Simulation summary

1. SiIN(CH3)2/TiSi(210) (Si termination, lattice parameters b < c < a): rev-vdW-DF2 adsorbate Si–I bond length 2.77 Å
2. SiIOCH3 surface species on a TaSi2(10-12) slab with silicon termination: rev-vdW-DF2 (remark: a pose with a barely broken bond is lower; some starts fell apart, so it may be short-lived) adsorbate Si–I bond length 2.51 Å